A (100) slab of YAsP4 (space group P2_1/m, monoclinic) (Y termination above As) was studied in DFT (r2SCAN), where its outward relaxation of surface Y atoms relative to the slab center equals -1.70 angstrom.

Fe in an interstitial position in monoclinic ZrO2 was studied in hybrid DFT (HSE06), where its donor level (+1/0) above E_v equals 4.47 eV, its donor level (+1/0) below E_c equals 0.78 eV, its acceptor level (0/-1) above E_v equals 4.88 eV and its acceptor level (0/-1) below E_c equals 0.37 eV.